Computed values

When AgCo7 (space group Fmm2, orthorhombic) (under biaxial strain of +3% in the (001) plane) is calculated with DFT-PBEsol, the longest Ag bond length in the first coordination shell is 2.629 Å and the ε⊥ (normal to the (001) plane) is -2.327 %.